DFT results

* MnCr₂GeS₆ (R3), R3 configuration, 100% heteroatomic pairs: r2SCAN magnetic moment 1.10 μ_B/atom